DFT results

DFT-PBEsol predicts that Sr3ZnAl3Si2 in P-62m has a resistivity ρ at 300 K of 69.3 μΩ-cm.

DFT (r2SCAN) predicts that HfTiW in Imma (remark: doubtful) has a resistivity ρ at 300 K of 106.2 μΩ-cm.

DFT-PBEsol gives Ta₂GaB in P6₃/mmc a resistivity ρ at 300 K of 14.3 μΩ-cm.

DFT-PBEsol predicts that LaMgZn₂Al₂ in P3̄m1 has a resistivity ρ at 300 K of 34.5 μΩ-cm.

DFT-PBEsol predicts that RuCu₃ in Pmmm has a resistivity ρ at 300 K of 12.3 μΩ-cm.

DFT-PBEsol predicts that SrMg2In in F-43m has a resistivity ρ at 300 K of 15.2 μΩ-cm.

DFT (r2SCAN) predicts that vanadium monoboride in I4₁/amd has a resistivity ρ at 300 K of 13.2 μΩ-cm. Measurements on VB (CrB type, Cmcm) find a resistivity of 35 μΩ cm.

DFT-PBEsol predicts that CoNiGeSi in Pmc2₁ (with the lattice vectors of PdNiGeSi) has a resistivity ρ at 300 K of 66.2 μΩ-cm.

DFT-PBEsol gives Ta₃Mo₅ in P4mm a resistivity ρ at 300 K of 6.0 μΩ-cm.

DFT (r2SCAN) predicts that InSb₂ in P3̄m1 (remark: doubtful) has a resistivity ρ at 300 K of 27.3 μΩ-cm.

DFT-PBEsol gives Zr2Ir in I4/mmm a resistivity ρ at 300 K of 32.7 μΩ-cm.

DFT-PBEsol gives Pt2CdZn in P4/mmm a resistivity ρ at 300 K of 3.3 μΩ-cm.

DFT (r2SCAN) predicts that CaMg₂Ag₄ in I4/mmm has a resistivity ρ at 300 K of 8.6 μΩ-cm.

DFT-PBEsol predicts that Sr₂MgLi in P4mm has a resistivity ρ at 300 K of 18.2 μΩ-cm.

DFT-PBEsol predicts that alpha-tungsten diphosphide (shear strain of +5.4% between the [100] and [010] directions) has a resistivity ρ at 300 K of 47.7 μΩ-cm.

DFT (r2SCAN) gives Zr₄AgZn in P4/mmm a resistivity ρ at 300 K of 60.8 μΩ-cm.

DFT (r2SCAN) gives MgHf₃C in Pm3̄m a resistivity ρ at 300 K of 28.1 μΩ-cm.

DFT-PBEsol gives La₂Sc₂Si₂N in I4/mmm a resistivity ρ at 300 K of 102.1 μΩ-cm.

DFT-PBEsol predicts that Zr2VSi2 in P4/mbm has a resistivity ρ at 300 K of 20.1 μΩ-cm.

DFT (r2SCAN) gives SrCaCd₂ in Fm3̄m (with the lattice vectors of SrCaAg₂) a resistivity ρ at 300 K of 15.5 μΩ-cm.

DFT (r2SCAN) predicts that W2RuPt in P4/mmm has a resistivity ρ at 300 K of 11.9 μΩ-cm.

DFT (r2SCAN) gives ZrTa₂Mo₆ in P3̄1m a resistivity ρ at 300 K of 8.3 μΩ-cm.

DFT (r2SCAN) gives NbMoSi₂ in Imm2 (with the lattice vectors of NbMoAs₂) a resistivity ρ at 300 K of 55.7 μΩ-cm.

DFT (r2SCAN) predicts that Sr₂PtAgN in P4/mmm has a resistivity ρ at 300 K of 11.4 μΩ-cm.